Simulation summary

GaScO3 in C2/m
functional: PBE
mean electron effective mass: 0.43 electron masses